Task: estimate the TASK result for a (100) slab of dicobalt nitride (space group Pnnm) (10.6 Å slab) (remark: doubtful: the average over energy may be far from the value at the Fermi level itself, and can even change the other way).
Answer: mean density of states in a window of roughly ±0.2 eV centred on EF 0.881 states/eV per atom

Task: estimate the PBEsol result for SrNi2Ge (space group R-3m).
Answer: mean density of states in a window of roughly ±0.2 eV centred on EF 0.631 states/eV per atom and average Fermi velocity 4.894 10⁵ m/s

Q: What does PBEsol give for SrMg2Pt (space group Cmcm)?
A: The mean density of states in a window of roughly ±0.2 eV centred on EF is 0.541 states/eV per atom, the polycrystalline shear modulus in the Voigt-Reuss-Hill approximation is 24.05 GPa, the Young's modulus E in the Hill approximation is 61.20 GPa, the ν_VRH is 0.272, the longitudinal sound speed in the polycrystalline material is 3.675 km s⁻¹ and the vt (polycrystal) is 2.056 km s⁻¹.

Task: estimate the r²SCAN+D3(BJ)-ATM+SOC result for a (101) slab of HfV2Ga4 (space group I4/mmm) (16.0 Å slab).
Answer: mean density of states in a window of roughly ±0.2 eV centred on EF 0.524 states/eV per atom

Q: What does rVV10 give for ScCu2Al (space group Fm-3m)?
A: The mean density of states in a window of roughly ±0.2 eV centred on EF is 0.394 states/eV per atom and the average Fermi velocity is 5.599 10⁵ m/s.

Q: What does PBEsol give for a (001) slab of thallium nickelate (space group Pnma) (7.8 Å slab)?
A: The mean density of states in a window of roughly ±0.2 eV centred on EF is 0.369 states/eV per atom, the spin polarisation near the Fermi level is -15.62 % and the largest atomic spin magnetic moment is 0.559 μB.

Task: estimate the PBEsol result for a (001) slab of In5Sn2 (space group C2/m) (7.4 Å slab) (remark: doubtful).
Answer: mean density of states in a window of roughly ±0.2 eV centred on EF 0.556 states/eV per atom

Q: What does PBEsol give for the (10-10) surface of Sc3MnAl3Si2 (space group P-62m) (5.7 Å film) (remark: not the ground state)?
A: The mean density of states in a window of roughly ±0.2 eV centred on EF is 0.680 states/eV per atom, the spin polarisation near the Fermi level is -31.83 % and the largest atomic spin magnetic moment is 1.500 μB.

Q: What does PBEsol give for a (100) film of YbAu2Si2 (about 11 Å thick, with Ag for the outermost Au) (remark: doubtful)?
A: The mean density of states in a window of roughly ±0.2 eV centred on EF is 1.585 states/eV per atom.

Task: estimate the rMS-RPBEl result for the (10-10) surface of Zr3RuRh2 (space group P-3m1) (15.9 Å film).
Answer: mean density of states in a window of roughly ±0.2 eV centred on EF 0.766 states/eV per atom

Task: estimate the LDA result for a (100) slab of CuZn2Al (space group Pmmn) (8.6 Å slab) (remark: doubtful).
Answer: mean density of states in a window of roughly ±0.2 eV centred on EF 0.270 states/eV per atom

Q: What does PBEsol give for CaPt2GeSi (space group P4/nmm)?
A: The mean density of states in a window of roughly ±0.2 eV centred on EF is 0.453 states/eV per atom.

Q: What does HSE12s give for a (010) slab of In4GaTe5 (space group Immm) (12.3 Å slab) (remark: doubtful)?
A: The mean density of states in a window of roughly ±0.2 eV centred on EF is 0.275 states/eV per atom.

Task: estimate the TM result for the (10-10) surface of Sr2RhGa6 (space group P-3m1) (20.8 Å film).
Answer: mean density of states in a window of roughly ±0.2 eV centred on EF 0.416 states/eV per atom

Q: What does AM05 give for a (100) slab of CaMgIn (space group Pnma) (7.7 Å slab)?
A: The mean density of states in a window of roughly ±0.2 eV centred on EF is 0.538 states/eV per atom.

Q: What does r²SCAN+D3(BJ)-ATM give for the (10-11) surface of Mg2Hf2Pt3 (space group R-3m) (3.9 Å film)?
A: The mean density of states in a window of roughly ±0.2 eV centred on EF is 0.357 states/eV per atom.

Task: estimate the HSE06 result for a (110) slab of TaMn (space group Pm-3m) (6.4 Å slab).
Answer: mean density of states in a window of roughly ±0.2 eV centred on EF 0.553 states/eV per atom, spin polarisation near the Fermi level -28.05 % and largest atomic spin magnetic moment 3.401 μB

Task: estimate the rVV10 result for a (001) film of CaRhSn2 (~15 Å thick, outermost Sn replaced by Pb).
Answer: mean density of states in a window of roughly ±0.2 eV centred on EF 0.511 states/eV per atom

Task: estimate the r2SCAN result for Ru2GeSi (space group Fm-3m).
Answer: mean density of states in a window of roughly ±0.2 eV centred on EF 0.168 states/eV per atom and average Fermi velocity 9.036 10⁵ m/s

Q: What does r2SCAN give for a (110) film of MgIr4 (~13 Å thick ({210} of the parent cubic lattice))?
A: The mean density of states in a window of roughly ±0.2 eV centred on EF is 0.763 states/eV per atom.

Task: estimate the mBEEF result for KAgF5 (space group C2/m).
Answer: mean density of states in a window of roughly ±0.2 eV centred on EF 0.073 states/eV per atom

Task: estimate the r2SCAN result for a (100) film of Pt2Al (about 11 Å thick, with Ir for the outermost Pt).
Answer: mean density of states in a window of roughly ±0.2 eV centred on EF 0.508 states/eV per atom

Q: What does PBEsol give for a (10-11) slab of Ta6Al7 (space group R-3m) (13.1 Å slab)?
A: The mean density of states in a window of roughly ±0.2 eV centred on EF is 0.641 states/eV per atom.

Task: estimate the vdW-DF3-opt2 result for a (101) slab of Hf2Ti4In2C (space group I4/mmm) (14.7 Å slab).
Answer: mean density of states in a window of roughly ±0.2 eV centred on EF 1.156 states/eV per atom

Q: What does HSE06 give for a (110) slab of HfRhCuZn (space group F-43m) (4.4 Å slab)?
A: The mean density of states in a window of roughly ±0.2 eV centred on EF is 0.622 states/eV per atom.

Q: What does r2SCAN give for a (11-20) slab of V4AuAsN2 (space group P-6m2) (4.5 Å slab)?
A: The mean density of states in a window of roughly ±0.2 eV centred on EF is 0.834 states/eV per atom.

Q: What does MS1 give for a (001) slab of Zr2N (space group I41/amd) (4.8 Å slab)?
A: The mean density of states in a window of roughly ±0.2 eV centred on EF is 0.591 states/eV per atom.

Q: What does r²SCAN+D3(BJ)-ATM give for YIr2P2 (space group P4/nmm)?
A: The mean density of states in a window of roughly ±0.2 eV centred on EF is 0.340 states/eV per atom.

Q: What does r²SCAN+D3(BJ) give for the (10-10) surface of ScAgGa (space group P-62m) (6.4 Å film)?
A: The mean density of states in a window of roughly ±0.2 eV centred on EF is 0.849 states/eV per atom.

Task: estimate the PBEsol result for a (110) slab of FeCo2Pt5Ni2 (space group P4/mmm) (5.7 Å slab).
Answer: mean density of states in a window of roughly ±0.2 eV centred on EF 1.441 states/eV per atom, spin polarisation near the Fermi level -47.17 % and largest atomic spin magnetic moment 3.212 μB

Task: estimate the r²SCAN-L result for a (110) slab of fluorite protactinium dioxide (7.6 Å slab).
Answer: mean density of states in a window of roughly ±0.2 eV centred on EF 1.267 states/eV per atom

Q: What does OFR2 give for V2AlN (space group R-3m)?
A: The mean density of states in a window of roughly ±0.2 eV centred on EF is 1.028 states/eV per atom and the average Fermi velocity is 2.394 10⁵ m/s.